First-principles data

harmonic transition-state theory on r2SCAN+rVV10//rev-vdW-DF2 run on SiFN(CH3)2* → SiN(CH3)2* + F* on the Si/Ti-terminated C54-TiSi2(131) surface (lattice parameters a < b < c) (remark: the same calculation in rev-vdW-DF2 missed its lab check on barriers) finished: log10 of the forward rate coefficient in s⁻¹ at 200 °C = 11.0, log10 of the forward rate coefficient in s⁻¹ at 300 °C = 11.3, log10 of the forward rate coefficient in s⁻¹ at 400 °C = 11.6, log10 of the backward rate constant in site⁻¹ s⁻¹ at 300 °C and unit coverages = 6.5
harmonic transition-state theory on r2SCAN+rVV10//rev-vdW-DF2 run on N2_ads → 2 N_ads on Ir(211) (NH precoverage = 9.1 nm⁻²), cell cross-section 1.09 nm^2 (remark: the same calculation in rev-vdW-DF2 missed its lab check on clean surfaces' barriers; the layer rearranges into a higher form than its reference, and a lower one may exist; the barrier may be too high, as the path starts above the reactants' lowest state) finished: log10 of the forward rate coefficient in s⁻¹ at 200 °C = -14.3, log10 of the forward rate coefficient in s⁻¹ at 300 °C = -9.7, log10 of the forward rate coefficient in s⁻¹ at 400 °C = -6.6
harmonic transition-state theory on optB88-vdW//rev-vdW-DF2 run on reaction NH3* → NH2* + H* on Ru(0001) precovered with 1.3 COD per nm², 1.59 nm² cell, cod: 1,5-cyclooctadiene (remark: the same calculation in rev-vdW-DF2 missed its lab check on clean surfaces' barriers) finished: log10 of the forward rate coefficient in s⁻¹ at 200 °C = 1.2, log10 of the forward rate coefficient in s⁻¹ at 300 °C = 3.2, log10 of the forward rate coefficient in s⁻¹ at 400 °C = 4.7, log10 of the backward rate constant in site⁻¹ s⁻¹ at 300 °C and unit coverages = 1.2
harmonic transition-state theory on optB88-vdW//rev-vdW-DF2 run on dissociative loss of acac from Al(acac)(CH3)* to Al(CH3)* and acac* on the Al-terminated NiAl(100) face, acac: acetylacetonate (remark: the same calculation in rev-vdW-DF2 missed its lab check on barriers) finished: log10 of the forward rate coefficient in s⁻¹ at 200 °C = 2.5, log10 of the forward rate coefficient in s⁻¹ at 300 °C = 4.5, log10 of the forward rate coefficient in s⁻¹ at 400 °C = 5.9, log10 of the backward rate constant in site⁻¹ s⁻¹ at 300 °C and unit coverages = 4.8
harmonic transition-state theory on optB88-vdW//rev-vdW-DF2 run on SiHOC(CH3)(CHC(CH3)(O))* → SiOC(CH3)(CHC(CH3)(O))* + H* on Rh(100) (remark: the same calculation in rev-vdW-DF2 missed its lab check on barriers; the path may rise further; only an estimate, as no saddle converged) finished: log10 of the forward rate coefficient in s⁻¹ at 200 °C = 7.7, log10 of the forward rate coefficient in s⁻¹ at 300 °C = 8.7, log10 of the forward rate coefficient in s⁻¹ at 400 °C = 9.5, log10 of the backward rate constant in site⁻¹ s⁻¹ at 300 °C and unit coverages = 4.8
harmonic transition-state theory on optB88-vdW//rev-vdW-DF2 run on CH3CH(CH3)NH(ads) → CH3CH(CH3)N(ads) + H(ads) on Al/Cu-terminated η2-CuAl(001) in the b < c < a axis setting (remark: the same calculation in rev-vdW-DF2 missed its lab check on barriers) finished: log10 of the forward rate coefficient in s⁻¹ at 200 °C = -0.2, log10 of the forward rate coefficient in s⁻¹ at 300 °C = 2.2, log10 of the forward rate coefficient in s⁻¹ at 400 °C = 3.9, log10 of the backward rate constant in site⁻¹ s⁻¹ at 300 °C and unit coverages = 6.5
harmonic transition-state theory on RPBE//rev-vdW-DF2 run on reaction Mo((CH3)3CN)(N(CH3)2)* → Mo((CH3)3CN)* + N(CH3)2* on Mo/Si-terminated tetragonal MoSi2(110) finished: log10 of the forward rate coefficient in s⁻¹ at 200 °C = -3.3, log10 of the forward rate coefficient in s⁻¹ at 300 °C = -0.5, log10 of the forward rate coefficient in s⁻¹ at 400 °C = 1.5, log10 of the backward rate constant in site⁻¹ s⁻¹ at 300 °C and unit coverages = 7.1
harmonic transition-state theory on optB88-vdW//rev-vdW-DF2 run on SiCl(CH3)3(ads) → SiCl(CH3)2(ads) + CH3(ads) on Ni(111) (remark: the same calculation in rev-vdW-DF2 missed its lab check on barriers; a lower path, on which other bonds change too, may exist) finished: log10 of the forward rate coefficient in s⁻¹ at 200 °C = -4.3, log10 of the forward rate coefficient in s⁻¹ at 300 °C = -1.6, log10 of the forward rate coefficient in s⁻¹ at 400 °C = 0.4, log10 of the backward rate constant in site⁻¹ s⁻¹ at 300 °C and unit coverages = -4.6, common logarithm of the reaction probability per molecule striking the surface from the gas at 300 °C = -11.8
harmonic transition-state theory on r2SCAN+rVV10//rev-vdW-DF2 run on the reaction CH3C* → CH2C* + H* on Co/Si-terminated CoSi2(110) (remark: the same calculation in rev-vdW-DF2 missed its lab check on barriers) finished: log10 of the forward rate coefficient in s⁻¹ at 200 °C = 2.7, log10 of the forward rate coefficient in s⁻¹ at 300 °C = 4.4, log10 of the forward rate coefficient in s⁻¹ at 400 °C = 5.5, log10 of the backward rate constant in site⁻¹ s⁻¹ at 300 °C and unit coverages = 10.2
harmonic transition-state theory on r2SCAN+rVV10//rev-vdW-DF2 run on decomposition of adsorbed CHCHCCH to adsorbed C2H2 and adsorbed CHC on Hf/N-terminated HfN(100) (remark: the same calculation in rev-vdW-DF2 missed its lab check on barriers) finished: log10 of the forward rate coefficient in s⁻¹ at 200 °C = -0.4, log10 of the forward rate coefficient in s⁻¹ at 300 °C = 2.0, log10 of the forward rate coefficient in s⁻¹ at 400 °C = 3.7, log10 of the backward rate constant in site⁻¹ s⁻¹ at 300 °C and unit coverages = 6.0
harmonic transition-state theory on r2SCAN+rVV10//rev-vdW-DF2 run on the reaction H2O* → OH* + H* on Mo(321) precovered with 3.6 N(CH3)2 per nm², 1.11 nm² cell (remark: the same calculation in rev-vdW-DF2 missed its lab check on clean surfaces' barriers) finished: log10 of the forward rate coefficient in s⁻¹ at 200 °C = 11.0, log10 of the forward rate coefficient in s⁻¹ at 300 °C = 11.3, log10 of the forward rate coefficient in s⁻¹ at 400 °C = 11.6, log10 of the backward rate constant in site⁻¹ s⁻¹ at 300 °C and unit coverages = -7.1
harmonic transition-state theory on r2SCAN+rVV10//rev-vdW-DF2 run on O loss from WOF4* to give WF4* and O* on the Si-terminated (112) facet of tetragonal-phase WSi2 already carrying 5.6 I adatoms per nm², cell cross-section 1.24 nm^2 (remark: the same calculation in rev-vdW-DF2 missed its lab check on clean surfaces' barriers; the surface itself rearranges; the layer has a lower arrangement that the search missed; the layer rearranges into a higher form than its reference, and a lower one may exist; may include a further rebuilding of the surface; DFT didn't follow the whole path; may be too fast, as any rise to the separated fragments isn't counted) finished: log10 of the forward rate coefficient in s⁻¹ at 200 °C = -14.9, log10 of the forward rate coefficient in s⁻¹ at 300 °C = -10.2, log10 of the forward rate coefficient in s⁻¹ at 400 °C = -6.9
harmonic transition-state theory on rev-vdW-DF2 run on Ni(tmeda)Cl2* + Al(CH3)2* → Ni(tmeda)Cl* + Al(CH3)2Cl* over Al-terminated Ni2Al3(10-11), tmeda: tetramethylethylenediamine (remark: this method missed its lab check on barriers; a lower path, on which other bonds change too, may exist; a much lower path may exist) finished: base-10 logarithm of the per-site forward rate constant in s⁻¹ at 200 °C and unit coverages = -1.2, base-10 logarithm of the per-site forward rate constant in s⁻¹ at 300 °C and unit coverages = 1.3, base-10 logarithm of the per-site forward rate constant in s⁻¹ at 400 °C and unit coverages = 3.0, log10 of the backward rate constant in site⁻¹ s⁻¹ at 300 °C and unit coverages = -3.2
harmonic transition-state theory on rev-vdW-DF2 run on surface step Al(C2H5)3F* → Al(C2H5)2F* + C2H5* on Al-terminated ZrAl3(110) with the D0₂₃ structure (remark: this method missed its lab check on barriers) finished: log10 of the forward rate coefficient in s⁻¹ at 200 °C = 7.5, log10 of the forward rate coefficient in s⁻¹ at 300 °C = 8.5, log10 of the forward rate coefficient in s⁻¹ at 400 °C = 9.3, log10 of the backward rate constant in site⁻¹ s⁻¹ at 300 °C and unit coverages = 5.1
harmonic transition-state theory on RPBE//rev-vdW-DF2 run on reaction Cu(iPr-amd)* → Cu(CH3CH(CH2)NC(CH3)NCH(CH3)CH3)* + H* on Al-terminated θ-CuAl2(001) precovered with 1.1 iPr-amd per nm², 1.83 nm² cell, iPr-amd: N,N'-diisopropylacetamidinate (remark: may be too fast, as any rise to the separated fragments isn't counted) finished: log10 of the forward rate coefficient in s⁻¹ at 200 °C = -3.6, log10 of the forward rate coefficient in s⁻¹ at 300 °C = -0.8, log10 of the forward rate coefficient in s⁻¹ at 400 °C = 1.1, log10 γ (reaction probability per gas-phase collision with the surface, no blocking by the layer, 300 °C) = -2.7
harmonic transition-state theory on RPBE//rev-vdW-DF2 run on decomposition of adsorbed AlH(CH3)Cl to adsorbed AlHCl and adsorbed CH3 on Al/Ru-terminated RuAl(110) (remark: only an estimate, as no saddle converged) finished: log10 of the forward rate coefficient in s⁻¹ at 200 °C = 9.3, log10 of the forward rate coefficient in s⁻¹ at 300 °C = 9.7, log10 of the forward rate coefficient in s⁻¹ at 400 °C = 10.1, log10 of the backward rate constant in site⁻¹ s⁻¹ at 300 °C and unit coverages = 9.9, common logarithm of the reaction probability per molecule striking the surface from the gas at 300 °C = 0.0
harmonic transition-state theory on RPBE//rev-vdW-DF2 run on reaction MoCp2* → Mo(cyclo[CCHCHCHCH])(Cp)* + H* on Si-terminated Mo5Si3(110) finished: log10 of the forward rate coefficient in s⁻¹ at 200 °C = 10.9, log10 of the forward rate coefficient in s⁻¹ at 300 °C = 11.3, log10 of the forward rate coefficient in s⁻¹ at 400 °C = 11.6, log10 of the backward rate constant in site⁻¹ s⁻¹ at 300 °C and unit coverages = 3.8
harmonic transition-state theory on rev-vdW-DF2 run on surface reaction SiH3N(CH3)2* → SiH2N(CH3)2* + H* over PtSi(011), Si-terminated, axes b < a < c, with a preadsorbed Pt density of 17.7 per nm², cell cross-section 1.58 nm^2 (remark: this method missed its lab check on clean surfaces' barriers; an adsorbed state may be short-lived; it may split as it lands; the saddle has no imaginary mode on a rigid slab; may be too fast, as any rise to the separated fragments isn't counted) finished: log10 of the forward rate coefficient in s⁻¹ at 200 °C = 12.1, log10 of the forward rate coefficient in s⁻¹ at 300 °C = 12.1, log10 of the forward rate coefficient in s⁻¹ at 400 °C = 12.1
harmonic transition-state theory on optB88-vdW//rev-vdW-DF2 run on the reaction CH3CH(CH2)NC(CH2)NCH(CH3)CH3* → CH3CH(CH3)NC(CH2)NCH(CH2)CH2* + H* on Ni/Si-terminated NiSi(010) (axes b < a < c) (remark: the same calculation in rev-vdW-DF2 missed its lab check on barriers; the surface itself rearranges) finished: log10 of the forward rate coefficient in s⁻¹ at 200 °C = 2.6, log10 of the forward rate coefficient in s⁻¹ at 300 °C = 4.4, log10 of the forward rate coefficient in s⁻¹ at 400 °C = 5.6
harmonic transition-state theory on r2SCAN+rVV10//rev-vdW-DF2 run on reaction SiCH3* → CH3* + Si* on Si-terminated NiSi2(111) precovered with 5.2 CH3 per nm², cell cross-section 1.15 nm^2 (remark: the same calculation in rev-vdW-DF2 missed its lab check on clean surfaces' barriers) finished: log10 of the forward rate coefficient in s⁻¹ at 200 °C = 0.4, log10 of the forward rate coefficient in s⁻¹ at 300 °C = 2.5, log10 of the forward rate coefficient in s⁻¹ at 400 °C = 4.1, log10 of the backward rate constant in site⁻¹ s⁻¹ at 300 °C and unit coverages = 1.6